Simulation summary

RPBE gives PtPd2Ni3Si3 in Amm2 (+1.12% shear strain between [010] and [001]) a density of electronic states g(E) within roughly 0.2 eV on either side of the Fermi level of 0.253 states/eV per atom.
GGA-PBEsol gives MgB2HfO6 in #148 a hole effective mass (harmonic mean over directions) of 2.086 m0, a G_VRH of 82.03 GPa, an E_VRH of 207.7 GPa, a c11 of 321.5 GPa and a c12 of 100.4 GPa.
TPSS predicts that Si8C5Ge3 in Pm (at 10 GPa) has a density of electronic states g(E) within roughly 0.4 eV on either side of the Fermi level of 0.177 states/eV per atom.
GGA-PBE predicts that AgAu in #166 has a density of electronic states g(E) within roughly 0.2 eV on either side of the Fermi level of 0.266 states/eV per atom and a Fermi velocity averaged over the Fermi surface of 13.55 10⁵ m/s.
GGA-PBE predicts that ordered PbSe0.5Te0.5 in #123 (+1.5% uniaxial deformation along [110], cell otherwise fixed) has a strain energy per atom of 2.326 meV per atom and an applied uniaxial stress (σ > 0 for tension) of 1.481 GPa.
GGA-PBEsol gives VTaO4 in #36 (remark: doubtful: the gap is so narrow that the bands may be inverted) a hole effective mass (harmonic mean over directions) of 2.390 m0.
GGA-PBE predicts that ordered Ga0.5Al0.5Sb in #156 has a K0 of 47 GPa.
LDA gives AuCuSn2 in #164 a lowest zone-centre optic mode frequency (negative when imaginary) of 86.63 cm⁻¹.